Crystal & Theory & Remark & Thermochemical threshold energy at 0 K [eV] \\
\hline
gas-phase dissociative electron attachment e⁻ + BH(tBu)2 → BH(tBu)⁻ + tBu & PBE0-D3(BJ)//ωB97X-D3(BJ) & not checked against measurements; a ground state's spin is unsure & 3.68 \\